First-principles data

Mn2AsBr (space group P3m1)
functional: DFT-LDA
remark: doubtful: it relaxed to a cell whose proportions differ from the given one's by over 8%
volume per atom: 17.6 Å^3/atom

La$_{4}$Mn$_{3}$FeSi$_{4}$ (space group #121)
functional: SevenNet-l3i5 (machine-learned potential)
heat of formation: -0.55 eV atom⁻¹

Bi$_{3}$SbTe$_{6}$, nanosheet, +2% uniaxial strain along the shortest lattice vector
functional: SCAN
electron affinity χ: 4.66 eV

AlB3N4 (space group P3m1), -2% biaxial strain in the (11-20) plane
functional: GFN1-xTB (tight binding)
computed VBM–CBM gap: 1.54 eV

YSc2InN4 (space group P4mm)
functional: MACE-MPA-0 (machine-learned potential)
heat of formation: -1.29 eV atom⁻¹

CdSnO3 (space group C2/m), -3% biaxial strain in the (010) plane, other dimensions held
functional: GGA-PBE
total energy per atom referenced to zero strain: 20.39 meV per atom
average in-plane normal stress (+ tensile, − compressive): -7.462 GPa

ZrWSi$_{4}$ (space group #3)
functional: PBEsol+SOC
density of states within about 0.4 eV of the Fermi energy: 0.277 states/eV per atom

WMoSTe$_{3}$ (space group #156), ε_[1$\bar{1}$00] = -2.4%, uniaxial
functional: rVV10
volume per atom: 24.0 Å^3/atom

Ni$_{3}$Sn$_{2}$Sb$_{2}$ (space group #8), (001) biaxial strain, ε = +3%
functional: GGA-PBEsol
volume per atom: 18.4 Å^3/atom

hcp Nb (space group P63/mmc)
functional: r2SCAN meta-GGA
density of states within about 0.2 eV of the Fermi energy: 1.318 states/eV per atom
average electron speed at the Fermi level: 5.128 10⁵ m/s

In$_{4}$AlPAs$_{4}$ (space group #8)
functional: r2SCAN meta-GGA
heat of formation: -0.43 eV atom⁻¹

BN (space group #194), (0001) biaxial strain, ε = +1%
functional: rVV10
electron effective mass: 0.56 mₑ

TiMo2S3Se3 (space group P3m1)
functional: SevenNet-l3i5 (machine-learned potential)
remark: doubtful: it includes the strain energy of another functional's geometry
heat of formation: -0.85 eV atom⁻¹

In$_{4}$GaAl$_{2}$P$_{7}$ (space group #160)
functional: GFN1-xTB (tight binding)
bulk modulus B: 69 GPa

Hf1 O6 Pb2 Ru1 (space group I4/m, tetragonal), biaxially strained by +2.4% in the (110) plane, cell otherwise fixed
functional: GGA-PBE
net spin moment: 0.20 Bohr magnetons per atom

MgMoO$_{3}$ (space group #63)
functional: PW91
remark: doubtful: it includes the strain energy of another functional's geometry
heat of formation: -2.10 eV atom⁻¹